{"compound": "Y6As2PTe3", "space_group": "P-1, #2", "system": "point defect Cl_Te (site 2 of 2), 1 in 9", "method": "HSE", "density of states N(E) averaged over approximately E_F ± 0.4 eV [states/eV per atom]": 0.303}
{"compound": "Y5HfP6", "space_group": "C2/m", "system": "S substituting for P (site 1 of 2), 1 in 18", "method": "optB88-vdW", "remark": "doubtful: the average over energy may be far from the value at the Fermi level itself, and can even change the other way", "density of states N(E) averaged over approximately E_F ± 0.4 eV [states/eV per atom]": 0.206}
{"compound": "Ba3SrRu2O9", "space_group": "P-3m1", "system": "Ir substituting for Ru, 1 in 6", "method": "TM", "remark": "doubtful", "density of states N(E) averaged over approximately E_F ± 0.4 eV [states/eV per atom]": 0.216, "spin polarisation near the Fermi level [%]": 26.42, "total spin moment per cell [μB]": 0.999, "largest local spin magnetic moment μ_spin [μB]": 1.725}
{"compound": "ordered Hf0.25Zr0.75As0.0625P0.9375", "space_group": "I4/mmm, #139", "method": "optB88-vdW", "density of states N(E) averaged over approximately E_F ± 0.4 eV [states/eV per atom]": 0.452}
{"compound": "Pd2Ag7", "space_group": "P-31m", "system": "Au substituting for Ag (next to 10 Ag and 2 Pd), 1 in 21", "method": "SG4", "remark": "doubtful", "density of states N(E) averaged over approximately E_F ± 0.4 eV [states/eV per atom]": 0.359}
{"compound": "HfIr2In", "space_group": "I4/mmm, #139", "system": "point defect V_Hf[0], 32-atom cell", "method": "GGA-PBEsol", "density of states N(E) averaged over approximately E_F ± 0.4 eV [states/eV per atom]": 0.362}
{"compound": "HfZrCSb", "space_group": "P-3m1, #164", "system": "point defect V_Hf[0], 32-atom cell", "method": "GGA-PBEsol", "density of states N(E) averaged over approximately E_F ± 0.4 eV [states/eV per atom]": 0.454}
{"compound": "TaVMoC2", "space_group": "R3m, #160", "system": "neutral vanadium-on-molybdenum antisite defect, 35-atom cell", "method": "GGA-PBEsol", "density of states N(E) averaged over approximately E_F ± 0.4 eV [states/eV per atom]": 0.581}
{"compound": "Au14ZnIn", "space_group": "P4/mmm", "system": "Ag substituting for Au (site 2 of 5), 1 in 28", "method": "r²SCAN", "density of states N(E) averaged over approximately E_F ± 0.4 eV [states/eV per atom]": 0.306}
{"compound": "Ta3AlC2 MAX phase", "method": "vdW-DF2", "density of states N(E) averaged over approximately E_F ± 0.4 eV [states/eV per atom]": 0.222}
{"compound": "SrCu2O3", "space_group": "Cmmm, #65", "system": "point defect Se_O (6-fold site), 1 in 18", "method": "GGA-PBEsol", "density of states N(E) averaged over approximately E_F ± 0.4 eV [states/eV per atom]": 0.309}
{"compound": "Ni3Si", "space_group": "Pm-3m", "system": "Be substituting for Si, 1 in 8", "method": "r2SCAN+rVV10", "density of states N(E) averaged over approximately E_F ± 0.4 eV [states/eV per atom]": 0.701}
{"compound": "Ca2IrCuN", "space_group": "P4/mmm", "system": "neutral B interstitial, 30-atom cell", "method": "r2SCAN+SOC", "density of states N(E) averaged over approximately E_F ± 0.4 eV [states/eV per atom]": 0.316}
{"compound": "In3GaSb4", "space_group": "C2", "system": "neutral Sb interstitial, 24-atom cell", "method": "vdW-DF-C09", "remark": "doubtful: a label or description may not fit the structure that was computed", "density of states N(E) averaged over approximately E_F ± 0.4 eV [states/eV per atom]": 0.419}
{"compound": "RuNi2Cu2Al5", "space_group": "Amm2, #38", "method": "HSE12s", "density of states N(E) averaged over approximately E_F ± 0.4 eV [states/eV per atom]": 0.222}
{"compound": "Hf2Zr2VN5", "space_group": "R-3m, #166", "method": "GGA-PBEsol", "remark": "not the ground state; doubtful", "density of states N(E) averaged over approximately E_F ± 0.4 eV [states/eV per atom]": 0.458}